| compound | symmetry | case | functional | computed band gap [eV] |
|---|---|---|---|---|
| TiPt3In2 | P4/mmm | on the lattice of TiRh3In2 | HSE12s | 0.00 |